Simulation summary

With HSE06, we obtain for K₂PtC₂ [P3̄m1, No. 164] an E_form of -0.12 eV/atom.
Calculations on V6CoNi [Pm-3] with r²SCAN yield an E_form of -0.16 eV/atom.
With r²SCAN, we obtain for ScAl₃N₄ [Amm2, No. 38] an E_form of -1.57 eV/atom.
Calculations on delafossite LuAgO₂ with r²SCAN yield an E_form of -2.47 eV/atom.
Calculations on Y₄Ti₃O₁₂ [P1, No. 1] with r²SCAN yield an E_form of -3.65 eV/atom.
With r²SCAN, we obtain for AgMgInSe₃ [C222₁, No. 20] an E_form of -0.84 eV/atom.
With rev-vdW-DF2, we obtain for BI₃ [P6₃/m, No. 176] an E_form of -0.01 eV/atom. When it is measured, the formation enthalpy is -11.3 kcal/mol (hydrolysis solution calorimetry).
With r²SCAN, we obtain for Y₆P₅ [C2/m, No. 12] an E_form of -1.71 eV/atom.
With r²SCAN, we obtain for Y₃HgSe₂ [Immm, No. 71] an E_form of -1.55 eV/atom.
Calculations on MgFeGaO₄ [Imma, No. 74] with r²SCAN yield an E_form of -2.18 eV/atom.
Calculations on LiOH·H₂O [C2/m, No. 12] with r²SCAN yield an E_form of -1.36 eV/atom. In the lab, LiOH·H2O (C2/m) shows a formation enthalpy of -1.365 eV/atom (298 K).
With HSE06, we obtain for BaBiO(BO₃) [Pnma, No. 62] an E_form of -2.25 eV/atom.